Simulation summary

r²SCAN predicts that an O atom (bonded to 1 In and 2 Ga; 3.61 Å from the defect) at an O vacancy holding one H (charge +1; as H on metal; the missing O was bonded to 1 In and 2 Ga; nearest metals Ga at 2.0 Å, In at 2.1 Å, Ga at 2.2 Å, Ga at 3.1 Å and In at 3.6 Å) in amorphous InGaZnO_x (In/Ga/Zn molar ratio 1/4/1) (remark: not checked against measurements; a learned potential made the glass; without the cell's charged background, about 0.2 eV higher per unit of positive charge; with the core hole its sign may differ) has an initial-state O 1s binding-energy shift (relative to its element's mean in the defect-free film) of -0.31 eV and an initial-state O 1s binding-energy shift (relative to the same atom without the defect) of -0.26 eV.
HSE06 gives strontium replacing gallium (SrGa) in monoclinic gallium oxide (charge +2, spin 3/2, on the Ga site with 6 O at a mean 2.00 Å, about Cs symmetry, nucleus: Ga with 4 O at 1.81 to 1.88 Å, 1.88 Å from the atom with the most spin, mean of 2 alike) (remark: a lower, rearranged state exists; a state with opposed spins is lower; the ground state is unsure; the isotropic part lacks core polarization) a principal ⁶⁹Ga hyperfine value (smallest in size) of -19.0 MHz, a principal ⁶⁹Ga hyperfine value (middle in size) of -20.2 MHz and a principal ⁶⁹Ga hyperfine value (largest in size) of -20.8 MHz.
r²SCAN + transition-state theory with r²SCAN vibrations gives a single W atom adsorbed on the (103) surface (Si/W termination) of C11b-structured WSi2 (ideal bulk-truncated surface) (remark: this method missed its lab check on pure metals' adatoms; its lowest form is W on Si's site plus Si adatom; this ideal face wouldn't be stable in equilibrium) a log10 of the defect's own diffusion coefficient in cm²/s at 300 °C (along [010]) of -7.3.
HSE06 ΔSCF on r²SCAN+rVV10 geometries predicts that an F atom (bonded to Hf, and to Zr of the surface; one of 2 alike) of intact adsorbed HfF4 on hydroxylated m-ZrO2(-111) slab with 4.5 bridge-bonded OH per nm² of surface (surface coverage 0.75 nm⁻²) (remark: its lab check passed, but had no case like this; a bond of the surface opens) has a core-level F 1s binding energy (from the vacuum level of the adsorbate-free surface, calibrated to one measured line) of 690.15 eV.
r²SCAN+rVV10 predicts that layered hexagonal Al0.75Sc0.25N co-doped with 8.33 cat% Ca and 8.33 cat% Zr, held flat (fully relaxed Al28Sc12Zr4Ca4N48 supercell, one special quasi-random structure) has a mean Bader charge of Al of 2.50 e, a mean Bader charge of Zr of 2.31 e, a mean Bader charge of Sc of 1.89 e, a mean Bader charge of Ca of 1.40 e and a mean Bader charge of N of -2.24 e.
HSE06 on r²SCAN+rVV10 geometries gives t-HfO2 (P42/nmc) (on a (101) polar-phase template at +3% epitaxial strain, each phase in its own minimum-energy orientation) (remark: the same calculation in r2SCAN+rVV10 missed its lab check; the tetragonal cell is distorted, and is tetragonal only on average) an energy relative to the polar Pca21 film of 29.6 meV per formula unit.
PBEsol predicts that non-crystalline Cr3Si (MQ structure, ferromagnetic initial magnetization) (remark: from only one cell; a learned potential made the glass) has a mean size of an atom's magnetic moment of 0.01 μB and a largest size of an atom's magnetic moment of 0.31 μB.
PBE0-D3(BJ) on r²SCAN+rVV10 geometries gives one triplet O2 molecule in glassy As2Se3 (lowest-energy site in one cell, centered 2.81 Å from the nearest atom of the pristine glass, shortest contact O–Se 3.37 Å) (remark: not checked against measurements; a learned potential made the glass; the search can miss sites where the gas takes an electron or reacts) a solution energy (from the free gas, negative if bound) of -0.16 eV.